Computed values

At the DFT-PBE level, NbTiO4 in Cmmm shows a near-Fermi-level density of states (DOS, window half-width ≈ 0.2 eV) of 0.573 states/eV per atom. According to PW91, rhombohedral InGaNSb in No. 160 has a near-Fermi-level density of states (DOS, window half-width ≈ 0.2 eV) of 0.227 states/eV per atom.